MgPb3S4 (C2/m)
functional: PBEsol
lattice constant a: 13.44 Å
unit-cell parameter b: 4.041 Å
unit-cell parameter c: 7.107 Å
calculated density: 6.785 g/cm^3
mean NN distance: 2.737 Å
mean separation ⟨d⟩ between magnesium and its 6 closest neighbors: 2.683 Å

Pb8AgCuAu2Ni4 (C2/m, #12)
functional: MACE-MPA-0 (machine-learned potential)
shear sound speed (polycrystalline): 1.403 km/s
elastic Debye temperature θD: 166.6 K

HfPtSi2 (Pmn21), (010) surface, 17.1 Å film
functional: r²SCAN
vacuum work function: 3.82 eV

VTiO4 (P21/m, #11), (001) slab, d_slab = 17.9 Å
functional: HISS
total magnetic moment per atom: 0.17 μ_B/atom

AlRh7 (Fm-3m, #225)
functional: mBEEF
N(E) within ~0.4 eV of EF: 0.895 states/eV per atom

La4AsPTe2 (Pmm2, #25)
functional: r²SCAN
N(E) within ~0.4 eV of EF: 0.414 states/eV per atom
VRH shear modulus G: 35.75 GPa
Young's modulus (Voigt–Reuss–Hill average): 90.32 GPa
formation energy referenced to the Pmmn phases of La2AsTe and La2PTe: 1.667 meV per atom
Poisson's ratio (Voigt–Reuss–Hill average): 0.263
longitudinal acoustic velocity (polycrystalline average): 4.292 km/s

Nb3CN2 (R32), Ta substituting for Nb (site 1 of 2), 1 in 24
functional: r²SCAN
lattice constant a: 5.219 Å
unit-cell parameter c: 16.49 Å
mean distance between the dopant and its 6 nearest neighbours: 2.204 Å
lattice volume change on a per-atom basis: -0.029 %

CdS (R3m)
functional: HSE06
theoretical maximum gap around the Fermi energy: 2.162 eV
theoretical occupied-unoccupied gap: 2.162 eV
measured: CdS (phase not stated): band gap = 2.42 eV (direct, bulk)

SmNa3Br6 (R-3, #148), (11-20) slab, d_slab = 3.7 Å
functional: PBEsol
remark: doubtful: the gap is so narrow that the bands may be crossed or inverted
theoretical bandgap energy: 0.05 eV

GaCu6O8 (I4/mmm, #139), Co_Cu, site fraction 1/12
functional: r²SCAN
remark: doubtful: the run may have ended in a false, metastable or unconverged electronic or spin state
spin polarisation in the vicinity of the Fermi level: 19.86 %
total spin moment ms of the cell: 2.37 μ_B

AlGeO3 (P-31m), (10-10) surface, 16.8 Å film
functional: MS-PBEl
electron affinity (EA): 2.97 eV

Zn3Hg2Se3Te2 (Cm, #8), Fe_Zn (site 1 of 3), site fraction 1/9
functional: GAM
remark: doubtful: it includes the strain energy of another functional's geometry
ΔE_sub: 1.37 eV

HgRb2GeSe4 (I-42m, #121), (001) slab, d_slab = 6.9 Å
functional: HSE06
valence band maximum below the vacuum level: 6.11 eV

Cd2NaKSb2 (P-3m1, #164), (11-20) slab, d_slab = 4.8 Å
functional: HSE06
theoretical smallest valence-to-conduction band gap at the same k-point: 1.358 eV

Y3Sn7 (Cmmm), neutral Sn vacancy (site 3 of 4), 30-atom cell
functional: PBEsol
N(E) within ~0.4 eV of EF: 0.401 states/eV per atom

Bi2SbTe (R-3m, #166), (11-20) slab, d_slab = 11.5 Å
functional: HSEsol
theoretical bandgap energy: 0.00 eV